DFT results

Crystal & Symmetry & Case & Method & Remark & Result \\
\hline
rhombohedral Ag1 La1 Ni1 Zn1 & R3m & - & HSE12s & without LO-TO splitting & highest-frequency Γ mode without LO–TO splitting 174 cm^-1 \\
hexagonal Ag2 Al1 Y1 & P6$_{3}$/mmc & - & WC & - & electronic density of states near the Fermi level (within about 0.2 eV) 0.567 states/eV per atom \\
tetragonal Mg1 Nb2 Rh3 & P4/mmm & - & OFR2 & - & electronic density of states near the Fermi level (within about 0.2 eV) 0.906 states/eV per atom \\
orthorhombic Ge3 Y1 & Cmcm & -1% strain applied along the [010] axis & CHGNet 0.3.0 (machine-learned potential) & - & ΔE vs. the undeformed cell 0.216 meV atom⁻¹; longitudinal stress in uniaxial tension (+) or compression (−) -0.324 GPa \\
tetragonal C5 Si2 Sn1 & I-4 & - & HISS & - & calculated E$_{gap}$ 2.2 eV \\
TiAs & P-6m2 & - & AM05 & - & electronic density of states near the Fermi level (within about 0.2 eV) 0.858 states/eV per atom; avg. Fermi velocity v$_{F}$ 2.454 10⁵ m/s; spin polarization near the Fermi level -18.52 %; maximum site-projected spin moment 0.508 Bohr magnetons \\
tetragonal ordered Cd$_{0.25}$Hg$_{0.25}$Zn$_{0.5}$Te & P-42m & - & HSE06 hybrid DFT & - & E$_{form}$ -0.5 eV atom⁻¹ \\
rhombohedral Br1 H1 I1 La1 & R3m & - & RPA@r2SCAN & - & E$_{form}$ -1.7 eV atom⁻¹ \\
AgBa2TlI6 & R3 & - & r2SCAN meta-GGA & - & E$_{form}$ -1.5 eV atom⁻¹ \\
CaLaPdZn2 & Imm2 & +1.2% biaxial strain in the (100) plane & SevenNet-l3i5 (machine-learned potential) & - & lowest q = 0 optical phonon frequency ν$_{opt}$ (minus sign if imaginary) 57.06 cm^-1 \\
Cs2Na2Mg4Sb3As & I4mm & - & r2SCAN meta-GGA & - & E$_{form}$ -0.7 eV atom⁻¹ \\
tetragonal Ca1 Co2 Si2 & I4/mmm & using the CaAg$_{2}$Si$_{2}$ cell parameters & HSEsol & - & magnetic moment 0.3 μB per atom \\